According to r2SCAN ΔSCF on r2SCAN+rVV10 geometries, an N atom (in C4H13N2O3Si; bonded to 2 C and Si; accepting an H bond from O) of the adsorbed product of the step O-SiH(NMe2)2* + O3 → O-Si(NMe2)2(OOOH)* (earlier: SiH(NMe2)3 binds at O-H and loses NMe2 as HNMe2) on α-cristobalite SiO2(101) with 4.9 single silanols per nm² (coverage 0.61 per nm²) (remark: its lab check passed, but had no case like this; the product may have lower forms) has a BE(N 1s) relative to E_vac of the surface prior to adsorption (single-line experimental calibration) of 404.61 eV.
At the r2SCAN ΔSCF on r2SCAN+rVV10 geometries level, an N atom (bonded to 3 Si of the surface) of reacted NF3 (split into N (on Si) and 3 × F (on Si)) on fluorine-passivated Si(100)-2×1 surface with a single F on every dimer atom (surface concentration Γ = 0.85 nm⁻²) (remark: other products may be lower) shows a BE(N 1s) relative to E_vac of the surface prior to adsorption (single-line experimental calibration) of 404.02 eV.
According to HSE06 ΔSCF on r2SCAN+rVV10 geometries, an N atom (in C6H18N3Zr; bonded to 2 C and Zr; one of 3 alike) of the adsorbed product of the step O-H* + Zr(NMe2)4 → O-Zr(NMe2)3* + HNMe2 on OH- and H-passivated Ge(100)-2×1 (one of each per dimer, OH lining one side of the row and H the other) (surface concentration Γ = 0.78 nm⁻²) (remark: its lab check passed, but had no case like this; the product may have lower forms) has a BE(N 1s) relative to E_vac of the surface prior to adsorption (single-line experimental calibration) of 402.61 eV.
At the r2SCAN ΔSCF on r2SCAN+rVV10 geometries level, an N atom (in NH2; bonded to 2 H, and to Si of the surface) of reacted NH (turned into NH2 (with H from the slab, on Si)) on Si0.5Ge0.5(100)-(2×1), with one H on each dimer atom (coverage 0.82 per nm²) (remark: one random arrangement of the alloy; other products may be lower) shows a BE(N 1s) relative to E_vac of the surface prior to adsorption (single-line experimental calibration) of 403.07 eV.
According to PBEsol ΔSCF on r2SCAN+rVV10 geometries, an N atom (in C8H25N4Sn; bonded to H, 2 C and Sn; donating an H bond to O) of reacted Sn(NMe2)4 (turned into C8H25N4Sn (with H from the slab, on Hf and N)) on aminated m-HfO₂(001) with 3.8 bridging NH₂/nm² and 3.8 bridging OH/nm² (surface concentration Γ = 0.95 nm⁻²) (remark: its lab check passed, but had no case like this; the surface is metastable, as it has a lower form; other products may be lower) has a BE(N 1s) relative to E_vac of the surface prior to adsorption (single-line experimental calibration) of 404.34 eV.